First-principles data

## TiSi₂ (titanium silicide) (Cmcm), Ca solute, chemical-potential range limited by precipitation of the pure elements or by vacancies forming spontaneously, without other compounds as competing phases
DFT (r2SCAN) results
remark: this method missed its lab check
Ti-rich equilibrium activation enthalpy of diffusion via V_Si, with its most stable site as the zero of energy: 0.49 eV
Si-rich equilibrium activation enthalpy of diffusion via V_Si, with its most stable site as the zero of energy: 2.98 eV